Calculated properties

Within r²SCAN, Cl substituting for Al at the coincidence interface of Al3Sc(111) with N-terminated TiN(111) (substituting at the most open Al lattice site, areal density one solute per 0.87 nm², 1:4 cell matching, rotation angle 0°, TiN in-plane strains of -3.4% and -3.4%) (remark: not checked against measurements; an idealized interface, with no sites tried inside the TiN) is found to have an energy change on moving the solute from a substitutional site in bulk Al3Sc to the segregation site of -0.65 eV. Within HSE06 (partly with r2SCAN force constants) + T-matrix and Boltzmann transport, interstitial H in corundum-type gallium sesquioxide (+1 charge state, 1 × 10²⁰ defects per cm³, excluding scattering by free carriers, isotropic average) (remark: the same calculation in r2SCAN missed its lab check on dopants that give free carriers; the defect's scattering is probably a little low) is found to have a κL (300 K, boundary MFP 20 nm) of 5.42 W/(m K), a κL (300 K, boundary MFP 100 nm) of 8.15 W/(m K) and a κL (300 K, boundary MFP 1000 nm) of 11.8 W/(m K). Within r2SCAN with half a core hole, an O atom (of a hydroxyl; neighbours Ga at 1.85 Å (which has 4 O), In at 2.21 Å (5 O); H at 0.967 Å; 0.97 Å from the defect) at interstitial H (charge +1; as a hydroxyl; nearest metals Ga at 2.5 Å, In at 2.7 Å, Zn at 3.0 Å, In at 3.2 Å and Ga at 3.6 Å) in non-crystalline InGaZnO4 formed by cooling at 270 kelvin per picosecond (remark: such values missed their lab check; a learned potential made the glass) is found to have an O K-edge NEXAFS onset shift referenced to the same atom without the defect of 2.87 eV and an O K-edge XAS spectral centroid relative to that of the same atom in the absence of the defect of 1.59 eV. Within a mean-field microkinetic model on RPBE//rev-vdW-DF2 (worse than guessing on published processes), thermal ALD, film: NiSi2, starting surface: NiSi2(111), Si-terminated, pulse sequence: NiCl2, Si3H8 (doses: 10 Pa for 2 s then 100 Pa for 10 s, with 5 s purges) (remark: this model missed its lab check; growth from the precursor alone may be false; some by-products' volatility is assumed; saturation is unsure, as dense layers rebuild the surface; no growth of NiSi2; that may be false, as this functional puts deposition too far uphill) is found to have a net growth per cycle of nickel at a deposition temperature of 100 °C of 0.00 atoms/nm², a net growth per cycle of silicon at a deposition temperature of 100 °C of 0.00 atoms/nm², a net growth per cycle of nickel at a deposition temperature of 400 °C of 0.00 atoms/nm² and a net growth per cycle of silicon at a deposition temperature of 400 °C of 0.00 atoms/nm². N migration by the interstitial mechanism in MnP-type NiSi (space group Pnma) (path: the lowest for long-range travel along one line) was studied in RPBE (remark: a rival form or path lies close; not checked against measurements), where its activation volume for migration (positive when the barrier increases with pressure) equals 2.3 Å3, its strain derivative of the migration barrier for biaxial strain in the (001) plane (tensile positive) equals 30 meV/% and its strain sensitivity of the diffusion (migration) barrier, ∂Em/∂ε, uniaxial stress along [100], tension positive equals -90 meV/%. A surface Ti atom (bonded to 6 Si, and to 2 F of the adsorbate; level with the adsorbate-free surface's top heavy atom) beside intact adsorbed MoF6 on clean C54-TiSi2(001) (surface coverage 0.64 nm⁻²) was studied in r2SCAN on r2SCAN+rVV10 geometries (remark: the thin slab distorts; the surface is metastable, as it has a lower form; partly dissociated, with a bond stretched by over 18%; at best metastable, as a reacted form is lower; a bond of the surface opens), where its Bader atomic charge q(Ti) in the electronic ground state equals 1.51 e and its Q_Bader of Ti (final state, incl. core-hole charge) equals 1.10 e. MoPt2 (space group Immm) (monocrystalline with (111) top facet, current flow in the plane of that facet and normal to [1-10], zero surface specularity) was studied in PBEsol + a Boltzmann size-effect model (remark: not checked against measurements; its bulk resistivity comes from a calculation that missed its lab check; the lattice has imaginary phonons at 295 K in one or more functionals), where its resistivity of a 5 nm wide square wire at 295 K equals 58.6 uOhm cm, its resistivity of a 10 nm wide square wire at 295 K equals 40.8 uOhm cm and its resistivity of a 20 nm wide square wire at 295 K equals 32.0 uOhm cm. Within HSE06 on r2SCAN geometries, an In atom (neighbours O at 2.08, 2.18, 2.27, 2.30, 2.50 and 2.60 Å; H at 1.84 Å; nearest metal Ga at 3.06 Å; 1.84 Å from the defect) at an O vacancy holding one H (charge -1; as H on metal; the missing O was bonded to 2 In and 1 Ga; nearest metals In at 1.9 Å, In at 2.1 Å, Ga at 2.9 Å, In at 3.1 Å and Ga at 3.2 Å) in amorphous phase of In-Ga-Zn-O with 4:2:3 cation stoichiometry (remark: such values missed their lab check, which had only other elements; a learned potential made the glass; it may ionize in a larger cell; metals trap two of the electrons, and in HSE06 such forms are almost never as stable as charge +1; includes a lasting rearrangement of the glass) is found to have a ¹¹⁵In quadrupole coupling C_Q (eQV_zz/h) of -232 MHz and an asymmetry ηQ of the quadrupole coupling tensor of 0.55. Within optB86b-vdW on r2SCAN geometries, vacancy-mediated migration of Pt in ruthenium monoaluminide (space group Pm-3m) (replacing aluminum, with an aluminum-site vacancy as its partner) (remark: not checked against measurements; a lower, disordered structure isn't counted; a structure wasn't relaxed in its final electronic state; an upper bound; activation energies built on it missed their lab check) is found to have a 3D migration barrier of 3.44 eV and an E_saddle,max (solute hops) − E_min (solute–vacancy pair) of 1.45 eV. the gas-phase dissociation SiF2(OMe) → SiF(OMe) + F was studied in B2GP-PLYP-D3(BJ)//ωB97X-D3(BJ) (remark: not checked against measurements), where its BDE at 0 K equals 4.49 eV. A Ga atom (neighbours O at 1.82, 1.83, 1.88 and 1.91 Å; H at 2.19 Å; nearest metal Ga at 3.06 Å; 2.19 Å from the defect) at interstitial H (charge 0; as H on metal; nearest metals Zn at 1.8 Å, Ga at 2.2 Å, In at 2.5 Å, Ga at 3.2 Å and Ga at 3.4 Å) in amorphous phase of In-Ga-Zn-O with 2:3:1 cation stoichiometry was studied in HSE06 on r2SCAN geometries (remark: a learned potential made the glass; the structure isn't a minimum in HSE06; this method's Ga and In couplings were 30 to 70% too small in two measured radicals; the isotropic part lacks core polarization; this form is never the stable one in HSE06), where its A_iso(⁶⁹Ga) equals -76.8 MHz, its principal value of A(⁶⁹Ga) with the smallest magnitude equals -67.9 MHz, its principal ⁶⁹Ga hyperfine coupling constant of intermediate magnitude equals -80.3 MHz and its principal ⁶⁹Ga hyperfine coupling constant of largest magnitude equals -82.2 MHz. Within ωB97M-V/SMD//B3LYP-D4, the Ga(OH)2(H2O)-OGa(OH)2(H2O) + HF2⁻ + NH4⁺ reaction (aqueous, Ga-O cleavage, Ga2O3 cluster model) (3 additional explicit water molecules, 1 M preassociated etchant, incoming ligand binds to the metal first) (remark: this method missed its lab check; the change with temperature is unreliable; the metal has fewer neighbors than in many solids, so may react far more easily than its film; the metal may hold too few waters; ωB97M-V's barriers on metals are below measured ones; forms with a further bridge, which can be much lower, were left out) is found to have a Gibbs free energy barrier at 80 °C (largest rise from the reactants or any preceding minimum) of 31.6 kJ mol⁻¹ and a log10 of the Eyring rate constant per bond (s⁻¹) at 80 °C and 1 M preassociated etchant of 8.2.